Q: What does r2SCAN give for W2Mo4Co3Ru (space group Amm2)?
A: The avg. distance from Ru to its 14 NNs is 2.788 angstrom.